altaite (lead monotelluride)
functional: HSEsol
calculated band gap: 1.15 eV
experiment: band gap = 0.3 eV (approximate)

cubic perovskite strontium zirconium trioxide
functional: PBE0
calculated band gap: 5.65 eV

CoIr2 (P-3m1), (0001) surface, 12.7 Å film
functional: RPBE
density of states within about 0.2 eV of the Fermi level: 1.284 states/eV per atom
spin polarisation near the Fermi level: -14.71 %
largest spin moment on one atom: 1.630 μB

TiTaNb2C2 (P3m1, trigonal), neutral Ti vacancy defect (Vac_Ti), 24-atom cell
functional: PBEsol
density of states within about 0.4 eV of the Fermi level: 0.568 states/eV per atom